Crystal  Space group  System  Functional  Remark  Result
(100)-oriented UBN surface  Cmcm  thickness t = 7.1 Å  HSE06  doubtful: it includes the strain energy of another functional's geometry  γ_surf 2.6 J m⁻²
Li₅CuO₄ (lithium copper oxide)  C2/m  -  PBEsol  -  modulus of rigidity (Hill average) 45.43 GPa; Hill-averaged Young's modulus 115.5 GPa; polycrystalline Poisson's ratio ν (Hill average) 0.271; polycrystalline longitudinal sound velocity 7.090 km/s; transverse acoustic velocity v_T in polycrystalline form 3.974 km/s
Ta3WRu2  P4/mmm  -  HSE06  -  near-Fermi-level density of states (DOS, window half-width ≈ 0.2 eV) 0.495 states/eV per atom
YbOBr  P4/nmm  2D form, 3-layer slab  HSE06+D3(BJ)  -  cleaving energy 0.5 J m⁻²
TiTaCN  R3m  -  LAK  -  near-Fermi-level density of states (DOS, window half-width ≈ 0.4 eV) 0.316 states/eV per atom
K₃Ta₂PbO₉ (potassium tantalum lead oxide)  P3̄m1  rubidium incorporated on the potassium sublattice (site 1 of 2), 1/6 substitution  vdW-DF-cx  -  near-Fermi-level density of states (DOS, window half-width ≈ 0.4 eV) 0.446 states/eV per atom
Pt₃Cu₅ intermetallic  R3̄m  neutral platinum-on-copper antisite (site 1 of 3), simulation box of 32 atoms  PBEsol  -  near-Fermi-level density of states (DOS, window half-width ≈ 0.4 eV) 0.540 states/eV per atom
Au₂Cu₃InSn₆ intermetallic  R3̄  neutral indium-on-gold antisite, simulation box of 24 atoms  r²SCAN+SOC  -  near-Fermi-level density of states (DOS, window half-width ≈ 0.4 eV) 0.372 states/eV per atom
BaCF  C2/m  -  r²SCAN  -  electron effective mass 0.89 m_e
LaZn₄ intermetallic  Cmcm  neutral lanthanum vacancy defect, 30-atom supercell, Zn-rich conditions  SevenNet-0 (machine-learned potential)  doubtful: it relaxed to a cell whose proportions differ from the given one's by over 8%  defect formation enthalpy ΔH_f 1.1 eV
B1 InN  -  iron incorporated on the indium sublattice, 1/16 substitution  PBEsol  doubtful: the moment doesn't fit the electron count, so bands are partly filled on this k-mesh  near-Fermi-level density of states (DOS, window half-width ≈ 0.4 eV) 0.171 states/eV per atom; spin polarization P close to the Fermi level -39.42 %; net magnetic moment of the simulation cell (spin only) 4.888 μ_B; maximum site-projected spin moment 3.739 μ_B
Nb₁₄MoRh intermetallic  P4/mmm  tantalum incorporated on the niobium sublattice (site 1 of 5), 1/28 substitution  PET-OMAD-S (machine-learned potential)  -  substitution energy E_sub 0.0 eV
VSn₃S₆Se₂  Cm  -  CAM-B3LYP  doubtful  theoretical largest energy gap near the Fermi level 3.448 eV; theoretical occupied-unoccupied gap 3.448 eV
2H delafossite CuAlO₂  -  boron incorporated on the copper sublattice, 1/8 substitution  HSE06  -  theoretical largest energy gap near the Fermi level 2.039 eV; theoretical occupied-unoccupied gap 2.039 eV
Hf₂Zr₇ intermetallic  P6̄2m  titanium incorporated on the hafnium sublattice, 1/6 substitution  PBEsol  -  substitution energy E_sub 0.1 eV
RbMgCrBr6  -  (11-20) film, about 10 Å thick, with I for the outermost Br  sX-LDA  -  maximum site-projected spin moment 3.400 μ_B
YPSe  Cm  carbon incorporated on the phosphorus sublattice (site 1 of 2), 1/10 substitution  r²SCAN  -  lattice constant a 5.579 Å; b lattice parameter 17.26 Å; c-axis length 3.871 Å; average distance from the dopant site to its 2 nearest neighbors 1.705 Å; relative change in volume per atom 2.687 %
TbTi₂Ga₄ intermetallic  I4/mmm  (101) slab, thickness t = 8.4 Å  r²SCAN  doubtful: the cell isn't fully relaxed  γ_surf 1.2 J m⁻²
Fe3Ge  Fm-3m  (110) surface, 8.0 Å film  PBEsol+SOC  -  near-Fermi-level density of states (DOS, window half-width ≈ 0.2 eV) 0.986 states/eV per atom; maximum site-projected spin moment 2.638 μ_B; largest absolute orbital contribution to an atom's magnetic moment 0.071 μ_B
HfZrTi2C2N2  C2/m  -  HISS  -  near-Fermi-level density of states (DOS, window half-width ≈ 0.4 eV) 0.247 states/eV per atom
Mg3Hf2TaN6  C2/m  -  r²SCAN  -  lattice constant a 13.66 Å; b lattice parameter 3.133 Å; c-axis length 6.280 Å; D_calc 8.822 g/cm3; average distance from each atom to its closest neighbor 2.182 Å; cell angle beta (conventional cell) 103.2 deg
SrNiCu2  R3m  (11-20) surface, 6.2 Å film  AM05  -  γ_surf 1.5 J m⁻²
Cr₆AlP (chromium aluminum phosphide)  Pm3̄  selenium incorporated on the phosphorus sublattice, 1/4 substitution  HSE06  -  substitution energy E_sub 2.2 eV
(101̄0)-oriented Zr₆CO₂ surface  P3̄1m  thickness t = 4.9 Å  r²SCAN+rVV10  doubtful: it includes the strain energy of another functional's geometry  γ_surf 1.9 J m⁻²